MACE-MPA-0+D3(BJ) (machine-learned potential) gives BiClSe (P2_1/m, monoclinic) a volume per atom of 29.7 A^3/atom.

PBEsol predicts that MnPd2Sc4Zn (R-3m, rhombohedral) has a c33 of 180.0 GPa, a c44 of 43.89 GPa, a Voigt-Reuss-Hill Poisson ratio ν_VRH of 0.325, a longitudinal wave velocity of the polycrystalline aggregate of 5.180 km s⁻¹, a transverse wave speed cT in a polycrystalline solid of 2.638 km s⁻¹ and an elastic Debye temperature θD of 343.0 K.

rev-vdW-DF2 predicts that ordered Ta0.25Nb0.75S2 (Imm2, orthorhombic) (at 4.5 GPa) has a density of states within about 0.4 eV of the Fermi energy of 0.681 states/eV per atom.

PBE+U predicts that Ba2MnReO6 (Fm-3m) has an E_form of -2.66 eV/atom.